Simulation summary

KLiZnTe₂ in #12, (100) facet, d_slab = 6.0 Å
functional: GGA-PBEsol
electron affinity χ: 2.33 eV

ScPoBr in #59, two-dimensional structure, number of layers: 2
functional: vdW-DF-cx
electron affinity χ: 4.54 eV

trigonal dilithium hexafluorozirconate, (10-10) facet, d_slab = 12.9 Å
functional: HSE
electron affinity χ: 1.37 eV

Cd3ZnS2Se2 in Amm2, (010) surface, 10.5 Å film
functional: HSE
electron affinity χ: 3.56 eV

Bi₂Se₃ (dibismuth triselenide) in #167, (0001) facet, d_slab = 6.5 Å
functional: HSE
electron affinity χ: 3.76 eV

CdHg3Te4 in R3m, (11-20) surface, 11.5 Å film
functional: r²SCAN
electron affinity χ: 4.34 eV

LiCrGe₂O₆ in #15, (001) facet, d_slab = 10.2 Å
functional: HSE12
electron affinity χ: 4.03 eV

YWN3 in Ama2, (100) surface, 3.7 Å film
functional: r2SCAN+SOC
electron affinity χ: 2.73 eV

WMo₂S₅Te in #8, two-dimensional structure, number of layers: 2
functional: HSE06+D3(BJ)
remark: doubtful
electron affinity χ: 3.57 eV

MgZrNi₂Bi₂ in #122, (110) facet, d_slab = 10.9 Å
functional: r²SCAN
electron affinity χ: 3.95 eV

Ba₃Lu₂O₆ in #139, (101) facet, d_slab = 4.2 Å
functional: r²SCAN
electron affinity χ: 1.23 eV

Ag₂GeSSe₂ in #36, (100) facet, d_slab = 6.1 Å
functional: GGA-PBEsol
electron affinity χ: 4.33 eV

BiSbTe₃ in #160, two-dimensional structure, number of layers: 2
functional: r2SCAN+D3(BJ)
remark: doubtful
electron affinity χ: 4.39 eV

InSeO₃F in #11, (010) facet, d_slab = 10.2 Å
functional: GGA-PBEsol
electron affinity χ: 4.29 eV

CuSnBiTe3 in P21/m, (010) surface, 4.2 Å film
functional: r²SCAN
electron affinity χ: 3.78 eV

MgPSe₃, two-dimensional structure
functional: HSE03
electron affinity χ: 3.62 eV